Simulation summary

Pt9CuIn2 (P4/mmm), neutral carbon interstitial, 24-atom cell, from the pure elements by PBEsol → ΔEf 1.34 eV
In7As5Sb2 (Immm), neutral antimony-site vacancy, 28-atom cell, from the pure elements by r²SCAN → ΔEf 0.10 eV
Ga2Al2N3As (P1), neutral gallium-site vacancy (site 3 of 4), 32-atom cell, from the pure elements by PET-OMat-S (machine-learned potential) → ΔEf -0.15 eV
CoFe (P-6m2), neutral iron-site vacancy, 36-atom cell, Co-rich by r²SCAN → ΔEf 1.37 eV
YSc2PtGa3Ge2 (Amm2), neutral germanium-site vacancy, 36-atom cell, from the pure elements by r²SCAN → ΔEf 1.26 eV
CaPtAs (P-6m2), neutral calcium-site vacancy (site 2 of 2), 36-atom cell, from the pure elements by PBEsol (remark: doubtful) → ΔEf 4.09 eV
InGa2P3 (P2), neutral antisite gallium on the phosphorus sublattice (next to 2 Ga and 2 In), 24-atom cell, from the pure elements by r²SCAN+D3(BJ) (remark: doubtful) → ΔEf 2.30 eV
Sn2Si5C4Ge3 (P1), neutral carbon-site vacancy (site 4 of 4), 28-atom cell, from the pure elements by PET-OMat-S (machine-learned potential) → ΔEf -0.58 eV